One NO molecule in Si4O5N2 in the amorphous state (at one cell's bottleneck, in a ring of 8 Si, 3 N and 5 O atoms, centred 1.97 Å from the nearest atom of the undisturbed glass, closest contact O to O 2.41 Å, at the transition state) was studied in r2SCAN+rVV10 (remark: a learned potential made the glass; the search can miss sites where the gas takes an electron or reacts), where its Bader charge of the molecule equals -0.04 e, its share of the free molecule's spin that stays on it equals 0.95, its bond length in the molecule equals 1.162 Å, its largest displacement of an atom of the glass equals 0.54 Å and its strain energy of the glass equals 0.41 eV. Within HSE06 hybrid DFT, the B–As complex (BGa–AsN) in GaN (minimum-energy configuration at every charge state) (remark: not checked against measurements) is found to have a lowest principal value of the elastic dipole (positive if it expands the crystal) (charge 0) of 2.6 eV, a middle principal value of the elastic dipole (positive if it expands the crystal) (charge 0) of 3.9 eV and a highest principal value of the elastic dipole (positive if it expands the crystal) (charge 0) of 9.7 eV. Within DFT-LDA, Zn-doped tetragonal (P42/nmc) ZrO2 with Zn on 3.12% of cation sites and compensating vacancies on 1.56% of O sites (fully relaxed, single Zr31ZnO63 SQS) (remark: the same calculation in r2SCAN+rVV10 missed its lab check) is found to have an energy relative to the polar Pca21 phase of -4.8 meV per formula unit. Within r2SCAN ΔSCF on r2SCAN+rVV10 geometries, a Cl atom (in Cl3Hf; bonded to Hf, and to Zr of the surface; accepting an H bond from O) of the adsorbed product of the step O-H* + HfCl4 → O-HfCl3* + HCl on hydroxylated monoclinic ZrO2(-111) surface (4.5 bridging OH/nm²) (0.75 nm⁻² coverage) (remark: its lab check passed, but had no case like this; the product may have lower forms) is found to have a core-level Cl 2p3/2 binding energy (from the vacuum level of the adsorbate-free surface, calibrated to one measured line) of 203.44 eV.